[DFT-r2SCAN] cubic indium(III) phosphide (space group F-43m, No. 216), Sb_In defect, q = +1, 1 unpaired spin: nearest-neighbor Sb–P distance = 2.62 Å, Sb–P stretching force constant for the nearest P atom = 4.5 eV/Å², d(Sb–P) for the 2nd–4th nearest P atoms = 2.63 Å, radial force constant k_r between Sb and each of the 2nd to 4th closest neighbouring P atoms = 3.9 eV/Å²
[DFT-r2SCAN] zinc blende boron phosphide, Sb_B defect, q = +1, 1 unpaired spin: nearest-neighbor Sb–P distance = 2.37 Å, Sb–P stretching force constant for the nearest P atom = 14.6 eV/Å², d(Sb–P) for the 2nd–4th nearest P atoms = 2.38 Å, radial force constant k_r between Sb and each of the 2nd to 4th closest neighbouring P atoms = 13.1 eV/Å²
[DFT-r2SCAN] zinc-blende GaP (space group F-43m), Sb on Ga's site, charge +2: antimony–phosphorus distance for the 4 closest phosphorus neighbors = 2.50 Å, harmonic antimony–phosphorus stretch constant for the 4 closest phosphorus atoms = 7.1 eV/Å²